We ran PET-OMAD-S (machine-learned potential) on In2Ta3Ti3 [I4mm, tetragonal] and found that its volume is 18.0 Å³/atom. We ran HSE06 on Ba6S8Zr [Fm-3m, cubic] and found that its calculated widest gap near the Fermi level is 3.192 eV and its calculated gap between filled and empty levels is 3.192 eV.